First-principles data

a constant relaxation time in r2SCAN with spin-orbit coupling gives triclinic RuP₃ (space group P1̄) (temperature: 900, doping: 20) a S (n-type, 10²⁰ cm⁻³, 900 K, constant τ) of -303 uV/K and a Seebeck coefficient at 900 K and a hole concentration of 10²⁰ cm⁻³ in the constant relaxation time approximation of 373 uV/K.